Simulation summary

Q: What does HSE03 give for the (100) surface of K3InBr4 (space group I4/mmm) (9.8 Å film) (remark: doubtful: it includes the strain energy of another functional's geometry)?
A: The surface energy γ is 0.10 J m⁻².

Task: estimate the HSE06 result for a neutral Si-on-Ge antisite (site 1 of 2) in PdCo7Si2Ge2 (space group Pm) (24-atom cell) (remark: doubtful: the cells may be in different spin or electronic states, so their differences needn't come from the stated change).
Answer: density of electronic states g(E) within roughly 0.4 eV on either side of the Fermi level 0.218 states/eV per atom, degree of spin polarisation around EF 7.81 %, total spin moment per cell 16.74 μ_B and highest spin moment of any atom 1.704 μ_B

Q: What does PBEsol give for a neutral vacant Si site in Ge5Si2 (space group Imma, no. 74) (28-atom cell, Si-rich growth conditions) (remark: doubtful: a label or description may not fit the structure that was computed)?
A: The defect formation enthalpy ΔHf is 2.11 eV.

Task: estimate the r2SCAN result for Pd3Ag2Sn (space group C2/m, no. 12).
Answer: density of electronic states g(E) within roughly 0.4 eV on either side of the Fermi level 0.283 states/eV per atom

Task: estimate the PET-OMat-S (machine-learned potential) result for Hf4GeC2P (space group P-6m2, no. 187).
Answer: V/N 15.6 Å3/atom

Task: estimate the PBEsol result for Ti incorporated on the vanadium sublattice (site 2 of 2) in V3Mo5 (space group P4/mmm, no. 123) (8.33% Ti-doped).
Answer: density of electronic states g(E) within roughly 0.4 eV on either side of the Fermi level 0.653 states/eV per atom

Task: estimate the r2SCAN result for Sr2AuCu3Sn4 (space group P-4m2, no. 115).
Answer: density of electronic states g(E) within roughly 0.4 eV on either side of the Fermi level 0.401 states/eV per atom

Task: estimate the HSE06 result for the (100) surface of ZrRuPdGa (space group I-4m2) (6.3 Å film).
Answer: work function Φ 4.00 eV

Q: What does PBEsol give for MoWIn2O8 (space group P-1)?
A: The density of electronic states g(E) within roughly 0.4 eV on either side of the Fermi level is 0.345 states/eV per atom and the degree of spin polarisation around EF is 23.56 %.

Task: estimate the revTPSS result for Sb incorporated on the Zn sublattice (next to 4 S) in Zn3S2Se (space group P31m, no. 157) (16.7% Sb-doped) (remark: doubtful: the cells may be in different spin or electronic states, so their differences needn't come from the stated change).
Answer: total spin moment per cell 0.500 μ_B and highest spin moment of any atom 0.165 μ_B

Q: What does HSE06+D3 give for Bi2SSeI2 (space group Pm, no. 6)?
A: The length of lattice vector a is 6.909 Å, the unit-cell parameter b is 4.200 Å, the unit-cell edge length c is 7.493 Å, the D_calc is 5.987 g/cm^3, the average nearest-neighbor distance is 2.871 Å and the conventional-cell β is 93.12 °.

Q: What does r2SCAN give for a (11-20)-oriented TiWN2 surface (space group P3m1, no. 156) (4.6 Å thick layer)?
A: The surface energy γ is 1.38 J m⁻².

Task: estimate the r²SCAN+D3(BJ) result for TaW2ReSe8 (space group Pmm2, no. 25) (remark: doubtful: the cells may be in different spin or electronic states, so their differences needn't come from the stated change).
Answer: incompressibility 53 GPa

Q: What does GAM give for Sb incorporated on the Se sublattice (next to 3 Cd and 1 Hg) in Cd4Hg3S5Se2 (space group Cm, no. 8) (1 out of 6)?
A: The calculated highest occupied to lowest unoccupied eigenvalue gap is 0.000 eV.

Task: estimate the HSE06 result for Na substituting for Ca in Ca2SiS4 (space group Fddd) (1 in 8).
Answer: substitutional energy 3.67 eV

Q: What does r2SCAN give for Bi incorporated on the Mn sublattice in MnAl (manganese aluminum) (space group P4/mmm, no. 123) (6.25% Bi-doped)?
A: The density of electronic states g(E) within roughly 0.4 eV on either side of the Fermi level is 0.509 states/eV per atom, the degree of spin polarisation around EF is -31.37 %, the total spin moment per cell is 38.71 μ_B and the highest spin moment of any atom is 2.979 μ_B.